DFT results

r2SCAN predicts that BaHfF6 (space group R-3) has an ε_inf of 2.38, a minimum optical phonon frequency at q = 0 of 93 cm⁻¹ and a wavenumber of the highest vibrational mode at the Brillouin zone center with TO–LO splitting of 595 cm⁻¹. r2SCAN+rVV10 gives NaAgSe (space group Cmcm) an E_form of -0.7 eV/atom. HSE06 predicts that Na2PdF4 (space group P2_1/c, no. 14) has a computed band-gap energy of 3.4 eV. r2SCAN predicts that LiZr3N4 (space group Pm-3m, no. 221) has an E_form of -1.7 eV/atom. r2SCAN, of the electrons alone, at long wavelengths predicts that Li2SrTa2O7 (space group I4/mmm) has a refractive index n of 2.059 and a double refraction of 0.079. r2SCAN predicts that Sr2AcGa2N3 (space group I4/mmm, no. 139) has an E_form of -0.9 eV/atom. r2SCAN predicts that Cs2Te (space group Pnma) has a ρ of 4.09 g/cc, an energy relative to competing phases of -166 meV atom⁻¹ and a cohesive energy Ec of 2.45 eV/atom. Experiment gives Cs2Te (Pnma) a density of 4.3 g/cm³ (pycnometric). r2SCAN gives MgHfRh2 (space group Fm-3m, no. 225) a spectral width of the hyperbolic region of 0.00 eV, a metric chroma (C*) of 21, a lightness index L* of 69, a color coordinate a* of 20, a b* component in CIE L*a*b* color space of -4 and a smallest principal plasma frequency ħω_p of 3.16 eV. HSE06+D3 gives PtSnS3 (space group Pnma, no. 62) a computed direct band gap of 0.44 eV, a ρ of 7.02 g/cc and an energy relative to competing phases of 105 meV atom⁻¹. r2SCAN+rVV10 gives Sc2HfSe4 (space group C2/m, no. 12) a ρ of 6.12 g/cc, a cohesive energy Ec of 5.45 eV/atom and a total DOS at the Fermi energy of 0.211 per eV per atom. r2SCAN, of the electrons alone, at long wavelengths predicts that NaMgSeCl (space group Pmc2_1, no. 26) has a refractive index n of 1.735 and a double refraction of 0.117. r2SCAN gives KNO3 (space group Pmmn, no. 59) a static dielectric constant ε0 of 7. Measurements on KNO3 (niter, Pnma) find a static permittivity of 5. PBEsol, fully quasi-harmonic predicts that SmRhP (space group I4_1md, no. 109) has a fully quasi-harmonic average linear thermal expansivity at 300 K using the PBEsol functional of 8.2 ×10⁻⁶ K⁻¹. isotropic Eliashberg theory in PBEsol gives Nb2CN (space group R-3m) a Tc (isotropic Migdal–Eliashberg) of 8.4 K. anisotropic Eliashberg theory in PBEsol predicts that LiNiAl5 (space group P4/mmm) has a superconducting critical temperature Tc (anisotropic Migdal–Eliashberg) of 0.0 K. PBEsol gives LiGe2N3 (space group Cmc2_1, no. 36) a lightest principal electron mass of 0.27 m_e, a maximum directional electron effective mass of 0.35 m_e, an electron effective mass for density of states calculations of 0.31 m_e, a vertical energy gap from the conduction band edge to the next band up of 1.85 eV, a minimum CB to CB+1 separation ΔE_min around the CBM of 1.75 eV and an effective hole mass mh* along the direction of smallest mass of 1.11 m_e. r2SCAN gives Sr2CaPbO4 (space group Fmm2) a me* of 1.25 m_e. r2SCAN predicts that Rb2LiYBr6 (space group I4/m, no. 87) has a net spin moment of 0.0 Bohr magnetons per atom. r2SCAN gives Zr3Co2Pd (space group P4/mmm, no. 123) a ρ of 8.01 g/cc, an energy relative to competing phases of 32 meV atom⁻¹, a cohesive energy Ec of 5.51 eV/atom and a total DOS at the Fermi energy of 0.68 per eV per atom. r2SCAN+rVV10 predicts that RbMgAlF6 (space group Imma, no. 74) has a net spin moment of 0.0 Bohr magnetons per atom. r2SCAN gives TcRu2RhB6 (space group P-6m2) (wavelength: 633, thickness: 10) a metric chroma (C*) of 2, an α_sol (flat surface) of 52 %, a light transmittance τv of a layer of thickness 10 nm under daylight illumination of 27 %, a spectral width of the hyperbolic region of 0.00 eV and a reflectivity difference ΔR between polarisations at λ = 633 nm of 2 points. r2SCAN predicts that 1T-GeI2 has a me* of 0.36 m_e. r2SCAN gives YBe2Al3 (space group P6/mmm, no. 191) a net spin moment of 0.0 Bohr magnetons per atom. Boltzmann equation in PET-MAD, on a structure that the potential relaxed and DFT didn't predicts that SrSn2Se4 (space group Ama2, no. 40) (temperature: 300) has a mean lattice thermal conductivity κL at 300 K (BTE, machine learning potential) of 0.32 W/m-K, a MLIP-BTE lattice thermal conductivity κL in the best-conducting direction at 300 K of 0.34 W/m-K, a smallest eigenvalue of κ_lat (ML potential, phonon BTE, T = 300 K) of 0.30 W/m-K, a ratio of κL along the most conductive direction to that along the least conductive at 300 K (Boltzmann transport, ML interatomic potential) of 1.12, an isotropic average of κl at 300 K in the absence of isotopic disorder (MLFF-based Boltzmann transport calculation) of 0.32 W/m-K and a MLIP-predicted mean relative line width of the phonon modes at 300 K from the Peierls-Boltzmann equation of 7.6 %.